Calculated properties

Q: What does r²SCAN+rVV10 with HSE06 band edges give for SiSe2(010) with a cubic HfO2(110) overlayer?
A: The VBO (HfO2 − SiSe2) is 0.33 eV and the CBO (HfO2 − SiSe2) is 3.10 eV.

Task: estimate the r²SCAN+rVV10 with HSE06 band edges result for AlAs(110) with a GaP(110) overlayer.
Answer: VBO (GaP − AlAs) 0.03 eV and CBO (GaP − AlAs) 0.26 eV

Q: What does r²SCAN+rVV10 with HSE06 band edges give for MgSc2S4(110) with a GaP(110) overlayer?
A: The VBO (GaP − MgSc2S4) is 1.60 eV and the CBO (GaP − MgSc2S4) is 1.21 eV.

Task: estimate the r²SCAN+rVV10 with HSE06 band edges result for Se(10-10) with an InGaN2(010) [wurtzite (10-10)] overlayer.
Answer: VBO (InGaN2 − Se) -1.09 eV and CBO (InGaN2 − Se) -1.08 eV

Task: estimate the r²SCAN+rVV10 with HSE06 band edges result for BaCu2S2(001) with a BeSe(110) overlayer.
Answer: VBO (BeSe − BaCu2S2) -0.82 eV and CBO (BeSe − BaCu2S2) 0.48 eV

Q: What does r²SCAN+rVV10 give for AlInAs2(100) [zincblende (110)] with an AlGaAs2(100) [zincblende (110)] overlayer (remark: not checked against measurements)?
A: The VBO (AlGaAs2 − AlInAs2) is -0.14 eV and the CBO (AlGaAs2 − AlInAs2) is 0.10 eV.

Q: What does r²SCAN+rVV10 with HSE06 band edges give for Ba2ZrO4(110) with a MgTe2O5(110) overlayer?
A: The VBO (MgTe2O5 − Ba2ZrO4) is 1.29 eV and the CBO (MgTe2O5 − Ba2ZrO4) is -0.05 eV.

Task: estimate the r²SCAN+rVV10 with HSE06 band edges result for Cu3NbSe4(100) with a MgO(100) overlayer.
Answer: VBO (MgO − Cu3NbSe4) -1.24 eV and CBO (MgO − Cu3NbSe4) 3.31 eV

Q: What does r²SCAN+rVV10 with HSE06 band edges give for P63/mmc MoS2(0001) on I-42d AgAlS2(101)?
A: The VBO (MoS2 − AgAlS2) is 0.47 eV and the CBO (MoS2 − AgAlS2) is -1.27 eV.

Q: What does r²SCAN+rVV10 give for AlP(110) with a ZnGeAs2(110) overlayer (remark: not checked against measurements)?
A: The VBO (ZnGeAs2 − AlP) is 1.11 eV and the CBO (ZnGeAs2 − AlP) is -0.18 eV.

Q: What does r²SCAN+rVV10 with HSE06 band edges give for MgGeAs2(001) with a MgGeP2(001) overlayer, coincidence cell 4 (remark: not checked against measurements)?
A: The VBO (MgGeP2 − MgGeAs2) is -0.55 eV and the CBO (MgGeP2 − MgGeAs2) is 0.03 eV.

Q: What does r²SCAN+rVV10 with HSE06 band edges give for AlGaAs2(112) [zincblende (110)] with a ZnO(11-20) overlayer?
A: The VBO (ZnO − AlGaAs2) is -1.41 eV and the CBO (ZnO − AlGaAs2) is -0.64 eV.

Task: estimate the r²SCAN+rVV10 with HSE06 band edges result for Fm-3m MgO(100) on F-43m NbFeSb(100).
Answer: VBO (MgO − NbFeSb) -2.66 eV and CBO (MgO − NbFeSb) 2.78 eV

Task: estimate the r²SCAN+rVV10 with HSE06 band edges result for BeS(111)B with a BAs(111)A overlayer, coincidence cell 2 (remark: not checked against measurements).
Answer: VBO (BAs − BeS) 2.97 eV and CBO (BAs − BeS) 0.64 eV

Task: estimate the r²SCAN+rVV10 with HSE06 band edges result for MgAl2O4(100) with a PdSe2(001) overlayer.
Answer: VBO (PdSe2 − MgAl2O4) 3.59 eV

Task: estimate the r²SCAN+rVV10 with HSE06 band edges result for P-3m1 Mg3Sb2(0001) on Fm-3m PoO2(111).
Answer: VBO (Mg3Sb2 − PoO2) 1.95 eV